Computed values

1. cubic rhodium aluminide (Pm3̄m, cubic), dissolved Sb, chemical-potential range limited by precipitation of the pure elements or by vacancies forming spontaneously, without other compounds as competing phases: RPBE on r2SCAN geometries (remark: the same calculation in r2SCAN missed its lab check; may not be converged with the cell's size; this route is in doubt) equilibrium activation energy for diffusion by the Rh vacancy mechanism, relative to its most stable site (Rh-rich limit) 7.94 eV, equilibrium activation energy for diffusion by the Rh vacancy mechanism, relative to its most stable site (Al-rich limit) 3.18 eV